DFT results

Compound; Method; Remark; Work of separation [J/m²]
R-3m Bi(01-12) on F-43m AgI(110), fit 3; r2SCAN+rVV10; this method failed a lab check: work of separation; 0.234